Simulation summary

Calculations on Si (Fd-3m) doped with 0.463 at.% substitutional Sb (2.3×10²⁰ cm⁻³) (periodic dopants in charge state q = 0, undoped lattice parameters from r2SCAN, w/o SOC) with LAK on r2SCAN geometries (remark: not checked against measurements) yield a shift of the valence band edge on doping (aligned at the host's cores) of -0.013 eV, a spectral weight kept by the valence band edge of 100 %, a share of the valence band edge on Sb of 0.7 %, a shift of the conduction band edge on doping (aligned at the host's cores) of -0.025 eV, a spectral weight kept by the conduction band edge of 99 % and a share of the conduction band edge on Sb of 2.0 %.
Calculations on MoOCl4 adsorbed on AlN(0001) with 3/4 ML NH2 and 1/4 ML NH3 on the top-layer Al atoms (1.00 nm² supercell, gas pressure 10 Pa) with transition-state theory on optB88-vdW//r2SCAN+rVV10 (remark: not checked against measurements; an electron probably moves on adsorption; the adsorbed molecule is an ion; the polar slab has an unscreened field) yield a log10 of the equilibrium fractional coverage by the intact molecule, ignoring reactions (250 °C) of -4.0.
With HSE06 on r2SCAN geometries, we obtain for an O atom (bonded to 3 Zn; 3.12 Å from the defect) at interstitial H (charge +1; as a hydroxyl; nearest metals Zn at 2.4 Å, Zn at 2.6 Å, In at 2.7 Å, Ga at 3.0 Å and In at 3.0 Å) in a-InGaZnO4 cooled at a rate of 270 × 10¹² K/s (remark: such values missed their lab check; a learned potential made the glass; includes a lasting rearrangement of the glass) a quadrupole coupling C_Q of ¹⁷O of 5.04 MHz.
With r2SCAN with HSE06 band edges, we obtain for Sn_{Si} in orthorhombic Si2ON2 [Cmc21] (best-case growth conditions for incorporation, μ_Sn = 0 eV and μ_Si = -1.69 eV with the elemental standard states as zero) (remark: not converged with the cell's size; not checked against measurements) a formation energy with Fermi level at valence band top (charge 0) of 2.96 eV, a formation energy with Fermi level at valence band top (charge -1) of 7.99 eV, a formation energy with Fermi level at valence band top (charge -2) of 12.45 eV and a formation energy with Fermi level in mid gap of 2.96 eV.